Formula & Space group & Case & Theory & Remark & Result \\
\hline
tetragonal BaZrPb2O6 & #99 & - & MACE-MPA-0 (machine-learned potential) & without LO-TO splitting & highest-frequency Γ mode without LO–TO splitting 678 cm^-1 \\
Na3Cu3P2Se2S6 & P1 & - & DFT-PBEsol & - & ΔEf -0.54 eV atom⁻¹ \\
Y4NiGa3 & Imm2 & - & SevenNet-l3i5 (machine-learned potential) & - & ΔEf -0.59 eV atom⁻¹ \\
tetragonal K2HgSiTe4 & #121 & +1.5% strain along [001], no Poisson relaxation & PBE0 & - & calculated smallest direct gap 2.377 eV; energy difference ΔE with respect to the unstrained lattice 0.968 meV/atom; uniaxial normal stress (compression negative) 0.792 GPa \\
orthorhombic TaNb2MoW12 & #69 & - & DFT (r2SCAN) & - & lattice parameter a 6.370 Å; lattice constant b 9.042 Å; c-axis lattice parameter 18.01 Å; D_calc 17.09 g/cm^3; mean nearest-neighbor separation 2.742 Å; minimum distance from Ta to its nearest neighbors 2.765 Å \\
tetragonal YLa2O4Cl & #123 & - & SOGGA & - & conduction-band effective mass 0.60 m_e \\
rhombohedral SrBiFeSnO6 & #146 & in the SrBiFeTiO6 lattice & DFT (r2SCAN) & - & bulk elastic modulus 177 GPa \\
hexagonal Sc3CoAl & #194 & in the Sc3CoIn lattice & PBEsol+DMFT & - & max. long-lived d moment (PM state) 0.052 μB; max. instantaneous d moment 1.375 μB; QP mass enhancement 1.033 \\
MnAu2Ag6 & P-1 & - & DFT-PBEsol & - & frequency of the lowest Γ-point optical mode (negative values denote imaginary frequencies) 75.73 cm^-1 \\
monoclinic VFe2Pt2 & #12 & - & DFT (r2SCAN) & doubtful & D(E) averaged from about 0.2 eV below to about 0.2 eV above EF 0.668 states/eV per atom; spin polarisation in the vicinity of the Fermi level -22.18 %; maximum site-projected spin moment 3.003 μB \\
monoclinic SrCa2Te3 & #15 & - & optPBE-vdW & - & ΔEf -1.76 eV atom⁻¹ \\
trigonal GaPbIO6 & #149 & - & MACE-MPA-0 (machine-learned potential) & - & arithmetic mean of the Voigt and Reuss shear moduli 40.71 GPa; Young's modulus E in the Hill approximation 104.9 GPa; elastic constant C11 180.3 GPa; elastic constant C12 85.70 GPa; elastic constant C13 40.88 GPa; elastic constant C33 99.11 GPa \\